Simulation summary

r2SCAN+rVV10 predicts that a neutral As atom on Si's site in clean Si(001)-2×1 (2.36 nm² cell) (remark: this method missed its lab check) has a ΔE_seg (L9 → L1, surface layer), <0 favourable of -1.34 eV, a layer-9-to-layer-2 segregation energy, negative values favour segregation of -0.33 eV, a segregation energy from the ninth to the third atomic layer (between the dimer rows), negative if favourable of -0.08 eV, a segregation energy from the ninth to the third atomic layer (under a dimer row), negative if favourable of -0.33 eV, an energy of the atom in the fourth layer between the dimer rows relative to the ninth layer of -0.13 eV and a segregation energy from layer 9 to layer 4 (beneath a dimer row), negative if favorable of -0.43 eV.